Simulation summary

Crystal & Symmetry & Case & Theory & Remark & Result \\
\hline
CuUSb & No. 194 & point defect Ta$_{U}$, 1 of 12 replaced & r²SCAN & doubtful & density of states within about 0.4 eV of the Fermi energy 0.894 states/eV per atom; spin polarization near the Fermi level 30.49 %; net spin magnetic moment per cell 28.39 μ_B; maximum atom-resolved spin moment 2.543 μ_B \\
ordered In$_{0.625}$Ga$_{0.375}$Te & No. 139 & point defect V$_{In}^{×}$ (site 2 of 2), 32-atom supercell & DFT-LDA & - & density of states within about 0.4 eV of the Fermi energy 0.399 states/eV per atom \\